First-principles data

Q: What does r²SCAN-D4//PBE0-D3(BJ) give for the gas-phase reaction GaCl2(OiPr) → GaCl2(OH) + propene (remark: not checked against measurements)?
A: The ΔH‡ (298 K), one step is 216.7 kJ/mol.

Q: What does HISS give for the point defect Te$_{O}$ in monoclinic hafnium oxide (space group P2$_1$/c, no. 14) (O site with 4 Hf ligands, mean bond length 2.20 Å, net spin moment 0 μB when the charge is +6 and 1 μB when it is +5) (remark: it has rearranged away from the named sites; one charge is never the lowest (negative U); an unsure charge correction; one vibration describes it poorly; such values missed their lab check)?
A: The Huang–Rhys S of the final charge state +6 after a vertical transition at the geometry of charge state +5 is 36, the ħΩ (charge +6, +6/+5 configuration coordinate) is 53 meV, the Huang–Rhys S of the final charge state +5 after a vertical transition at the geometry of charge state +6 is 68, the ħΩ (charge +5, +6/+5 configuration coordinate) is 34 meV and the PL FWHM (0 K, electron capture, initial charge +6) is 0.45 eV.

Q: What does r2SCAN give for a free-standing 0.94 nm diameter [111] nanowire of Mo (space group Im-3m) (12 atoms per repeat) (remark: this method missed its lab check on elements' work functions; magnetic here, unlike the bulk, perhaps spuriously)?
A: The workfunction ϕ is 4.22 eV.

Q: What does LAK with a full core hole on r²SCAN geometries give for an O atom (neighbours Ga at 1.79 Å (which has 4 O), In at 2.10 Å (5 O), In at 2.20 Å (6 O)) in amorphous 1:2:1 indium-gallium-zinc oxide (quenched sample no. 1, free of defects, convolved with a 1 eV broadening function, energies calibrated on the observed peak of ZnO) (remark: not checked against measurements; a learned potential made the glass)?
A: The peak absorption cross section at the oxygen K edge (1st peak out of 2) is 0.76 Mb and the O K-edge XAS peak cross-section (peak 2 of 2) is 0.72 Mb.

Task: estimate the ωB97M-V//ωB97X-D3(BJ) result for gaseous TiCl2(OtBu)⁺ (cation of: (tert-butoxo)dichlorotitanium).
Answer: ground state multiplicity M 1

Task: estimate the PBE0-D3(BJ)//ωB97X-D3(BJ) result for the reaction ClNO(g) + e⁻ → NO(g) + Cl⁻(g) (remark: not checked against measurements).
Answer: thermodynamic threshold energy at 0 K -1.85 eV

Task: estimate the r²SCAN+rVV10 result for a Hf atom (in H4HfN2; bonded to 2 N, and to 4 N of the surface) of the adsorbed product of the step N-H* + N-Hf(NH2)3* → (N)2Hf(NH2)2* + NH3 (earlier: HfCl4 binds at N-H and loses Cl as HCl, then NH3 replaces the grafted group's Cl with NH2, releasing HCl (three times)) on (0001)-oriented β-Si$_3$N$_4$ with surface concentrations of 6.0 × 10¹⁴ NH$_2$/cm² and 6.0 × 10¹⁴ NH/cm² (θ = 0.67 nm⁻²) (remark: the product may have lower forms).
Answer: minimum bond distance r$_{min}$(Hf–N) 2.07 Å, longest Hf-N bond distance 2.10 Å, closest Hf–N contact distance to the surface 2.08 Å, longest Hf–N(surf) bond length 2.60 Å and height along the surface normal, measured from the adsorbate-free slab's topmost heavy atom 0.5 Å

Task: estimate the RPBE//rev-vdW-DF2 result for the splitting of surface-bound BOC(CH$_3$)(CHC(CH$_3$)(O)) into surface-bound acac and one B adatom on the (111) face of Ir (acac: acetylacetonate).
Answer: energy barrier for the surface reaction from the adsorbed initial state 1.60 eV

Task: estimate the PBEsol result for a 6-atom Rh cluster on Ag(111) (lowest form found, unreacted with the surface) (remark: the same calculation in r2SCAN+rVV10 missed its lab check).
Answer: energy gain per atom on clustering of isolated adatoms (positive if clustering is favourable) 1.51 eV, reaction energy for cluster(N) → cluster(N−1) + isolated adatom, all adsorbed 2.02 eV, formation energy per metal atom (reference: bulk metal) 1.76 eV, E$_b$ = (E$_{slab}$ + n E$_{atom}$ − E$_{cluster}$/slab)/n 4.91 eV, energy to split into supported clusters of 4 and 2 atoms 2.38 eV and energy to split into supported clusters of 3 and 3 atoms 2.42 eV

Task: estimate the r²SCAN molecular dynamics result for the recoil ejection of Cl from the surface of initially clean TiN(100) with 2.8 Cl atoms added per nm² (individual trajectory of chlorine recoiling perpendicularly outward from the very top of the slab, initial kinetic energy 4.378 eV, 1 Cl–Ti bond to the surface, 0 K, 0.71 nm² cell) (remark: the fragment may still share charge with the slab where its flight was stopped).
Answer: net potential-energy increase ΔE$_p$ after 10.63 fs 0.64 eV, net potential-energy increase ΔE$_p$ after 23.5 fs 1.63 eV, net potential-energy increase ΔE$_p$ after 38.79 fs 2.38 eV, net potential-energy increase ΔE$_p$ after 55.63 fs 2.74 eV and net potential-energy increase ΔE$_p$ after 72.47 fs 2.82 eV

Q: What does RPBE-D3//r²SCAN+rVV10 give for O3 adsorbed on bare bixbyite In2O3(111) (coverage 0.56 per nm², intact) (remark: at best metastable, as a reacted form is lower in r2SCAN+rVV10)?
A: The adsorption energy E$_{ads}$ (negative = exothermic) is -0.35 eV.

Task: estimate the r²SCAN+rVV10 result for the ligand transfer F* + AlCl(CH3)2 → CH3* + AlFCl(CH3), which hands CH3 to a top Al atom (originally bonded to 3 O and 3 F) on fluorine-passivated α-Al$_2$O$_3$(0001) with 15.3 fluorine atoms per nm² (surface unit cell of 1.37 nm²) (remark: a surface atom is also pulled from its site; the product has a lower form).
Answer: ΔZPE of reaction (separated reactants → separated products) -0.01 eV

Q: What does HSE06 give for Sb on Ga's site in free-standing monolayer GaTe (remark: such values missed their lab check)?
A: The (-2/-1) charge transition level above the VBM is 2.42 eV, the (-2/-1) charge transition level below the CBM is -0.25 eV and the charge-state transition energy E(-1/-2) on the absolute vacuum scale is -3.31 eV.

Q: What does PBEsol ΔSCF on r²SCAN+rVV10 geometries give for a surface Ru atom (bonded to 6 Al and 4 Ru, and to F and Si of the adsorbate; level with the adsorbate-free surface's top heavy atom) beside intact adsorbed SiF4 on bare, unpassivated (110) RuAl (θ = 1.00 nm⁻²) (remark: its lab check passed, but had no case like this; partly dissociated, with a bond stretched by over 18%; its calibration, in a metal, may not carry over; at best metastable, as a reacted form is lower)?
A: The Ru 3d5/2 core-level binding energy relative to E$_F$ (calibrated against one experimental peak) is 278.60 eV.

Q: What does HSE06 on r²SCAN geometries give for an O atom (bonded to 1 In and 2 Zn; 3.63 Å from the defect) at interstitial H (charge +1; as a hydroxyl; nearest metals In at 2.6 Å, Zn at 2.7 Å, In at 2.8 Å, Ga at 3.0 Å and In at 3.1 Å) in InGaZnO$_4$ (amorphous, low density, 5.53 g/cm³) (remark: such values missed their lab check; a learned potential made the glass; the sign means little, as η is near 1)?
A: The oxygen-17 quadrupolar coupling C_Q is -5.38 MHz.

Task: estimate the PBE0-D3(BJ)//ωB97X-D3(BJ) result for the gas-phase dissociative ionization e⁻ + MgCp(NHMe) → Mg(NHMe)⁺ + Cp + 2 e⁻ (remark: not checked against measurements).
Answer: thermodynamic threshold energy at 0 K 10.55 eV

Task: estimate the optB88-vdW//rev-vdW-DF2 result for the elementary step CH$_3$NH* → CH$_2$NH* + H* on Si-terminated MoSi$_2$(10$\bar{1}$1) (hexagonal phase) (remark: not checked against measurements).
Answer: energy of reaction with all species adsorbed separately 0.20 eV

Task: estimate the HSE06 on r²SCAN geometries result for an O atom (bonded to 2 In and 1 Ga; to 3 In and 1 Ga without the defect; 2.56 Å from the defect) at interstitial H (charge -1; as H on metal; nearest metals In at 1.8 Å, In at 1.9 Å, Ga at 3.1 Å, Ga at 3.3 Å and In at 3.3 Å) in amorphous 10:1:1 indium-gallium-zinc oxide (remark: such values missed their lab check; a learned potential made the glass; usually not the lowest form at this charge; includes a lasting rearrangement of the glass).
Answer: oxygen-17 quadrupolar coupling C_Q 5.98 MHz

Task: estimate the ωB97X-D3(BJ) result for gaseous RuBr2(CO) (name: dibromo(carbonyl)ruthenium).
Answer: Ru–Br distance (center to ligand) 2.380 Å, R_Ru–C 1.814 Å, bond angle ∠(Br–Ru–Br) 166 degrees and Br-Ru-C bond angle 97 degrees

Q: What does r²SCAN+rVV10 give for the reaction Si-CH3 + HF → Si-F + CH4 of one molecule with one Si-CH3 bond in OSG (SiCOH) with one methyl group per three Si atoms (modeled as Si$_{30}$C$_{10}$O$_{55}$H$_{30}$) (attack at the Si of one SiO3C1 unit, 1.83 Å bond taken as typical, leaving C attached to 3 H and 1 Si at 110°, 110° and 112° to this bond) (remark: the glass is a bond-switching model)?
A: The ΔE$_{ZPE}$ (free gas + empty glass → pre-reactive complex) is 0.08 eV, the zero-point energy correction to the transition-state energy relative to the free gas and the empty glass is -0.02 eV and the change in zero-point energy on reaction, from the free gas and the empty glass to the reacted glass and the free by-product is 0.04 eV.

Task: estimate the rev-vdW-DF2 result for NH$_2$ on EtCp-precovered Ru(0001) (1.3 EtCp/nm²) (1.59 nm² surface supercell) (remark: this method missed its lab check on clean surfaces; the clean surface's cell may differ in width).
Answer: change in adsorption energy relative to the clean surface (positive = weaker binding) 0.11 eV

Q: What does r²SCAN+rVV10//rev-vdW-DF2 give for the surface reaction CH$_3$C(O)CHC(CH$_2$)O_ads → CH$_2$C(O)CHC(CH$_2$)O_ads + H_ads on single-crystal Rh(111) (remark: not checked against measurements; the slab's lower magnetic state isn't used)?
A: The energy of reaction with all species adsorbed separately is -0.52 eV.

Task: estimate the r²SCAN+rVV10 result for an unsupported (001) nanosheet comprising 6 cationic layers of m-Hf$_{0.5}$Zr$_{0.5}$O$_2$ (P21/c) (ordered in alternate Hf and Zr planes, 1×2 simulation cell, zero adsorbate coverage) (remark: not checked against measurements).
Answer: avg. bond length of surface O (CN = 2) 1.97 Å, average q$_{Bader}$ of surface O bound to 2 cations -1.23 e, avg. bond length of surface O (CN = 3) 2.10 Å, average q$_{Bader}$ of surface O bound to 3 cations -1.33 e, avg. bond length of surface O (CN = 4) 2.24 Å and average q$_{Bader}$ of surface O bound to 4 cations -1.38 e

Task: estimate the r²SCAN+rVV10 result for a Ruddlesden-Popper Sr$_2$TiO$_4$ supercell (4 f.u.) in which Ca replaces 1 of the Sr atoms (stress-free, space group Cm, the ideal Ruddlesden-Popper cell's axes a ≤ b) (remark: not checked against measurements; the cell is polar, so this may be a frozen ferroelectric's response; includes local shifts around the defects).
Answer: polarization P from ionic displacements and formal charges 3.6 μC/cm²